{"formula": "gaseous MgH(OEt)", "case": "name: ethoxohydridomagnesium", "xc": "binary-encounter-Bethe (BEB) theory on G0W0 levels//ωB97X-D3(BJ)", "remark": "this method missed its lab check", "peak total electron-impact ionization cross section [Å²]": 11.3}